monoclinic ordered W$_{0.5}$Mo$_{0.5}$STe in Cm
functional: r2SCAN+D3(BJ)
hole effective mass (harmonic mean over directions): 0.888 m0